Task: estimate the DFT (PBEsol) result for In2Ga4ScAlSe12 (space group P1) (+0.75% (010) biaxial strain).
Answer: maximum distance from Ga to its first-shell neighbors 2.745 Å and strain perpendicular to the (010) plane -1.084 %

Q: What does DFT (PBEsol) give for In3PAs2 (space group I-4m2) (remark: without LO-TO splitting)?
A: The highest optical phonon frequency at Γ is 296 1/cm.

Task: estimate the DFT (PBE) result for strontium zirconium ruthenium oxide (Sr$_{2}$ZrRuO$_{6}$) (space group #12).
Answer: d$_{min}$(O–first shell) 2.000 Å and maximum distance from O to its first-shell neighbors 2.088 Å

Task: estimate the r2SCAN meta-GGA result for hexagonal potassium carbonate.
Answer: computed minimum direct energy gap 4.107 eV